Calculated properties

formula & space group & case & theory & remark & result \\
\hline
VRuCoGa(110) slab & F4̄3m, cubic & d_slab = 6.2 Å & DFT-LDA & - & DOS near E_F (about ±0.2 eV) 0.876 states/eV per atom; largest atomic spin magnetic moment 0.005 μ_B \\
Sc₂Zn₂Sn(100) slab & P4/mbm, tetragonal & d_slab = 10.2 Å & DFT (PBEsol) & - & DOS near E_F (about ±0.2 eV) 0.727 states/eV per atom \\
Cr₂AgS₄ & C2/m, monoclinic & - & DFT (PBEsol) & - & DOS near E_F (about ±0.2 eV) 0.397 states/eV per atom; spin polarization near the Fermi level 90.84 %; largest atomic spin magnetic moment 2.463 μ_B \\
Ca₂Au₆Sb(101̄0) slab & P3̄m1, trigonal & d_slab = 11.0 Å & HSE06 hybrid DFT & - & DOS near E_F (about ±0.2 eV) 0.289 states/eV per atom \\
Fe₄Ni₅(010) slab & Immm, orthorhombic & d_slab = 8.8 Å & DFT (PBEsol) & - & DOS near E_F (about ±0.2 eV) 1.139 states/eV per atom; spin polarization near the Fermi level -72.02 %; largest atomic spin magnetic moment 2.903 μ_B \\
Sc₃GeS₂(112̄0) slab & P3̄m1, trigonal & d_slab = 7.4 Å & r2SCAN meta-GGA & - & DOS near E_F (about ±0.2 eV) 0.476 states/eV per atom \\
TiCo6Si6 & P6/mmm & (10-11) surface, 3.6 Å film & HSE06 hybrid DFT & - & DOS near E_F (about ±0.2 eV) 0.173 states/eV per atom; spin polarization near the Fermi level 77.18 %; largest atomic spin magnetic moment 1.879 μ_B \\
MgHfAs2 & R3m & (11-20) surface, 9.5 Å film & BEEF-vdW & - & DOS near E_F (about ±0.2 eV) 0.220 states/eV per atom \\
Ni2Sn3 & - & (0001) film, about 11 Å thick, with Au for the outermost Ni & DFT (PBEsol) & - & DOS near E_F (about ±0.2 eV) 0.595 states/eV per atom \\
CuSn2 & Pnma & (100) surface, 5.3 Å film & SG4 & doubtful & DOS near E_F (about ±0.2 eV) 0.560 states/eV per atom \\
ScHfP₂(101̄0) slab & R3̄m, rhombohedral & d_slab = 5.3 Å & optB88-vdW & - & DOS near E_F (about ±0.2 eV) 0.758 states/eV per atom \\
ZrTiPt₂Si₂(010) slab & Pmc2₁, orthorhombic & d_slab = 14.9 Å & LDA (VWN) & - & DOS near E_F (about ±0.2 eV) 0.597 states/eV per atom \\
Ca₃Cu₄Si₂(010) slab & C2/m, monoclinic & d_slab = 6.0 Å & SG4 & - & DOS near E_F (about ±0.2 eV) 0.777 states/eV per atom \\
Pd7InSb2 & I4/mmm & - & SOGGA & - & DOS near E_F (about ±0.2 eV) 0.324 states/eV per atom \\
La₂FeCoCGe₂(010) slab & Cm, monoclinic & d_slab = 6.0 Å & r2SCAN meta-GGA & - & DOS near E_F (about ±0.2 eV) 0.796 states/eV per atom \\
MoRu₇ & P6̄m2, hexagonal & - & r2SCAN meta-GGA & - & DOS near E_F (about ±0.2 eV) 0.848 states/eV per atom \\
La₃Pd₂CuIn₃(101̄0) slab & P6̄2m, hexagonal & d_slab = 13.2 Å & HSE06 hybrid DFT & - & DOS near E_F (about ±0.2 eV) 0.593 states/eV per atom \\
Co₃Zn(112̄0) slab & R3̄m, rhombohedral & d_slab = 5.0 Å & r2SCAN meta-GGA & - & DOS near E_F (about ±0.2 eV) 0.580 states/eV per atom; spin polarization near the Fermi level -52.96 %; largest atomic spin magnetic moment 2.050 μ_B \\
YSc₂Ir₃(110) slab & P4/mmm, tetragonal & d_slab = 4.6 Å & HSE06 hybrid DFT & doubtful & DOS near E_F (about ±0.2 eV) 0.232 states/eV per atom \\
Au₃Ag₂In(001) slab & P2/m, monoclinic & d_slab = 19.2 Å & TM & - & DOS near E_F (about ±0.2 eV) 0.304 states/eV per atom \\
Zr2Pt2Ga & C2/c & (100) surface, 17.7 Å film & HSEsol & - & DOS near E_F (about ±0.2 eV) 0.591 states/eV per atom \\
Hf₂NbC₃(101̄0) slab & P3̄m1, trigonal & d_slab = 11.1 Å & HSE06 hybrid DFT & - & DOS near E_F (about ±0.2 eV) 0.179 states/eV per atom \\
CrNi₅(101̄0) slab & P6̄2m, hexagonal & d_slab = 3.7 Å & HISS & - & DOS near E_F (about ±0.2 eV) 0.195 states/eV per atom; spin polarization near the Fermi level 24.43 %; largest atomic spin magnetic moment 3.571 μ_B \\
BaLaZn₂Si₂ & P3̄m1, trigonal & - & r2SCAN meta-GGA & - & DOS near E_F (about ±0.2 eV) 0.525 states/eV per atom \\